Computed values

1. orthorhombic Ag2Hg3S4 [Pban, #50]: r2SCAN+rVV10 computed E_gap 1.7 eV
2. monoclinic CuNiO2 [P2_1/m, #11]: r2SCAN computed E_gap 0.7 eV; vs measured: CuNiO2 (phase not stated): band gap 2.4 eV (sol-gel film, grain size 115 nm)
3. monoclinic ordered Cs0.5Rb0.5Sn [C2/c, #15]: r2SCAN formation energy -0.4 eV atom⁻¹
4. rhombohedral BHTi [R-3m, #166]: PBE incompressibility 198 GPa
5. monoclinic AsCoTe [P2_1/c, #14]: PBEsol magnetic moment 0.0 μB/atom
6. monoclinic Hf2LuO6Rb [P2_1/m, #11]: r2SCAN+rVV10 volume 13 Å³/atom
7. orthorhombic Mg2MnP2 [Fdd2, #43]: r2SCAN mass density 2.63 g/cm3, ΔE vs. competing phases 92 meV per atom, cohesion energy 3.33 eV atom⁻¹
8. Ca7Mg3O10 [P1]: r2SCAN+U formation energy -3.1 eV atom⁻¹
9. tetragonal CuK4O4 [P-42_1c, #114]: r2SCAN volume 18 Å³/atom
10. triclinic SbCl5·H2O [P1, #1]: r2SCAN+D4 volume 24 Å³/atom
11. orthorhombic Os2Si3Ti2W2 [Ima2, #46]: PBE magnetic moment 0.0 μB/atom
12. monoclinic CuMnO6V [P2_1/m, #11]: r2SCAN+U (remark: the magnetic order is undecided) maximum local magnetic moment 2.61 Bohr magnetons, volume magnetization μ0M 0.33 T, energetic preference for ferromagnetism over the lowest-lying alternative ordering 0.0 meV per magnetic atom
13. orthorhombic CuKSe4Y2 [Cmcm, #63]: r2SCAN mass density 4.83 g/cm3, ΔE vs. competing phases -14 meV per atom, cohesion energy 4.65 eV atom⁻¹
14. cubic FeMnSiV [F-43m, #216]: r2SCAN mass density 7.25 g/cm3, ΔE vs. competing phases -29 meV per atom, cohesion energy 4.72 eV atom⁻¹
15. rhombohedral BaNi2V2O8 (barium nickel vanadate) [R-3, #148]: PBEsol mass density 5.05 g/cm3
16. tetragonal BrCl4Cs2Mn [P4/mmm, #123], double counting: following, kelvin: 600: PBEsol+DMFT at 600 K, paramagnetic paramagnetic DFT+DMFT gap 0.2 eV, largest long-time local moment (z component, paramagnetic DMFT) 4.1 Bohr magnetons, largest DMFT instantaneous local moment m_inst along the spin quantisation axis 4.14 Bohr magnetons